Simulation summary

In3Ti [Cmmm] | r²SCAN | mean atomic volume: 22.2 Å³ per atom
Sr3GeNb2O10 [Cmcm] | r2SCAN, of the electrons alone, at long wavelengths | refractive index: 2.127 | birefringence: 0.098
Mg3CaGeN4 [Cm] | r²SCAN | CBM effective mass: 0.27 mₑ
WO2Br2 [Cc] | HSE06+D3 | calculated minimum direct band gap: 2.32 eV | density: 5.72 g cm⁻³ | formation energy with respect to competing phases: -33 meV per atom
TaCo2CsSe6 [Cm], non-spin-polarized | r²SCAN | mean atomic volume: 27.8 Å³ per atom
ScNbH4 [P4/mmm] | GGA-PBEsol | resistivity ρ at 300 K: 21.5 μΩ·cm
Al2MgSe2S2 [R-3m] | r2SCAN+rVV10 | net magnetization: 0.00 μB/atom
LiAlTe2O6 [P21/c] | r²SCAN | mean atomic volume: 11.6 Å³ per atom
Sn2NaKI6 [R3] | r²SCAN | formation energy with respect to competing phases: 25 meV per atom
CuCsSe4 [P212121] | HSE | calculated E_gap: 1.89 eV
Zn2AuNa [Fm-3m] | r²SCAN | transparency bandwidth above the lowest plasmon energy: 0.00 eV | width of the hyperbolic energy window: 0.00 eV | C*_ab: 9 | CIELAB L*: 87 | a* (redness/greenness): 7 | CIE b*: -6
ThSiH [Cmcm] | r2SCAN+rVV10 | formation energy with respect to competing phases: -71 meV per atom | DOS(E_F): 0.43 per eV per atom